First-principles data

| Compound | Space group | System | Functional | Result |
|---|---|---|---|---|
| triclinic B7H8O16Sm | P-1 | - | r2SCAN+rVV10 | K/μ 1.71; longitudinal speed of sound 5.07 km s⁻¹; transverse elastic wave velocity v<sub>t</sub> 2.91 km s⁻¹; average sound velocity 3.23 km s⁻¹; Debye temperature 463 K; κ<sub>min</sub> 1.4 W/m-K |
| PdBi | P6<sub>3</sub>/mmc | - | r²SCAN | unscreened Drude ħω_p 7.04 eV; smallest eigenvalue of the unscreened plasma frequency tensor 6.59 eV; ħω of the lowest plasmon 10.99 eV; −ε<sub>1</sub>/ε<sub>2</sub> at 633 nm 0.99; α<sub>s</sub> (opaque sample) 26 %; visible light transmittance of a 10 nm film 29 % |
| Rb<sub>2</sub>Mn(SeO<sub>4</sub>)<sub>2</sub>·6H<sub>2</sub>O | P2<sub>1</sub>/c | - | r2SCAN+U | Rb 4p orbital occupancy per atom 6.0; centre of gravity of the occupied Rb 4p states with respect to the top of the valence band -9.73 eV; Mn 3d orbital occupancy per atom 5.2; centre of gravity of the occupied Mn 3d states with respect to the top of the valence band -1.92 eV; H 1s orbital occupancy per atom 0.4; centre of gravity of the occupied H 1s states with respect to the top of the valence band -8.16 eV |
| ScRh2Si | Cmcm | - | r²SCAN | perceptual lightness L* 74; CIELAB a* 0.00; yellowness (b*) 6; metric chroma C*<sub>ab</sub> 6 |
| Sr<sub>3</sub>AlSn<sub>2</sub> | Pnma | 119Sn Mössbauer spectrum | r²SCAN | ⟨δ⟩ relative to CaSnO<sub>3</sub> or SnO<sub>2</sub> 1.89 mm/s |
| Bi3O4At | P4/mmm | - | r²SCAN | Bi 6s orbital occupancy per atom 1.8; centre of gravity of the occupied Bi 6s states with respect to the top of the valence band -9.11 eV; Bi 6p orbital occupancy per atom 1.4; centre of gravity of the occupied Bi 6p states with respect to the top of the valence band -4.14 eV; O 2p orbital occupancy per atom 5.0; centre of gravity of the occupied O 2p states with respect to the top of the valence band -3.19 eV |
| CrPd<sub>12</sub>Cu<sub>3</sub> | P4/mmm | - | r²SCAN | closest Pd–Cu contact distance 2.71 Å; nearest-neighbour Pd–Pd distance 2.71 Å; closest Cr–Pd contact distance 2.72 Å |
| BaPt<sub>2</sub>Zn | R-3m | - | r²SCAN | unscreened Drude ħω_p 5.19 eV; smallest eigenvalue of the unscreened plasma frequency tensor 2.48 eV; ħω of the lowest plasmon 6.22 eV; −ε<sub>1</sub>/ε<sub>2</sub> at 633 nm 0.07; α<sub>s</sub> (opaque sample) 47 %; visible light transmittance of a 10 nm film 41 % |
| Ca6MgZn | I4/mmm | - | r²SCAN | unscreened Drude ħω_p 4.13 eV; smallest eigenvalue of the unscreened plasma frequency tensor 4.04 eV; ħω of the lowest plasmon 9.28 eV; −ε<sub>1</sub>/ε<sub>2</sub> at 633 nm 1.9; α<sub>s</sub> (opaque sample) 27 %; visible light transmittance of a 10 nm film 60 % |
| Zr<sub>4</sub>IrGa | P4/mcc | - | r²SCAN | DOS(E<sub>F</sub>) 1.09 per eV per atom |
| Bi<sub>3</sub>TaO<sub>7</sub> | C222<sub>1</sub> | - | r2SCAN shifted to the HSE06 gap with spin–orbit coupling | refractive index along the a axis at 589 nm 2.61; refractive index at 589 nm for light polarized along b 2.63; index of refraction along c at a wavelength of 589 nm 2.57 |
| Ni2Al9 | P21/c | - | r²SCAN | bulk resistivity times mean free path along the axis where the product is largest 17.3 ×10⁻¹⁶ Ω m² |
| Ca<sub>2</sub>Zn<sub>2</sub>Al<sub>3</sub> | C2/m | - | r²SCAN | interband ε<sub>2</sub> at 0.5 eV 74; interband ε<sub>2</sub> at 0.75 eV 41; interband ε<sub>2</sub> at 1 eV 27; interband ε<sub>2</sub> at 1.25 eV 25; interband ε<sub>2</sub> at 1.5 eV 24; interband ε<sub>2</sub> at 2 eV 23 |
| Sc<sub>12</sub>In<sub>3</sub>Sn | P4/mmm | - | r²SCAN | μ<sub>0M</sub> 0.27 T; spin polarisation P(E<sub>F</sub>) 70 % |
| ZnPt<sub>2</sub>RhO<sub>6</sub> | Cmmm | - | r²SCAN | bulk resistivity times mean free path along the axis where the product is largest 109 ×10⁻¹⁶ Ω m²; spin polarization P of the electric current 11 % |
| HfTaMo | I4mm | - | r²SCAN | closest Ta–Mo contact distance 2.72 Å; closest Hf–Mo contact distance 2.89 Å |
| KGe<sub>2</sub>SbBr<sub>8</sub> | P-1 | 121Sb Mössbauer spectrum | r2SCAN+rVV10 | δ(Sb) relative to InSb -9.35 mm/s; antimony nuclear quadrupole coupling e²Qq 2.12 mm/s; electric field gradient V<sub>zz</sub> at Sb -4.84 ×10²¹ V/m²; antimony electric field gradient (EFG) asymmetry parameter 0.89 |
| CrFeRuGe | F-43m | - | r²SCAN | plasma energy 0.50 eV; Fermi velocity v<sub>F</sub> (rms) 1.41 ×10⁵ m/s; ρ·λ 356 ×10⁻¹⁶ Ω m² |
| LiGa<sub>4</sub>VO<sub>8</sub> | C2/m | - | r2SCAN+U | formation energy relative to the convex hull 16 meV per atom; density 5.54 g/cm^3 |
| K<sub>3</sub>TlIn<sub>2</sub>Cl<sub>6</sub> | C2/m | - | r2SCAN with spin–orbit coupling | valence-band spin splitting 0.00 meV; spin-splitting coefficient α<sub>VB</sub> 0.00 eV Å; conduction-band spin splitting Δ<sub>c</sub> 0.00 meV; spin-splitting coefficient α<sub>CB</sub> 0.00 eV Å |
| SrLa<sub>2</sub>Sn<sub>2</sub> | P4/mbm | - | r²SCAN | formation enthalpy -0.81 eV atom⁻¹ |
| In<sub>3</sub>SnBr<sub>5</sub> | P2<sub>1</sub>2<sub>1</sub>2<sub>1</sub> | - | r2SCAN+rVV10 | computed band-gap energy 2.29 eV |
| LaZnAl<sub>3</sub> | I4mm | - | r²SCAN | average La Bader charge 1.36 e; average Zn Bader charge -1.67 e; average Al Bader charge 0.10 e |
| Ti<sub>6</sub>Nb<sub>2</sub>Mo | P-3m1 | - | r²SCAN | ε<sub>1</sub> at 633 nm -2.3; Im(ε) at 633 nm 17 |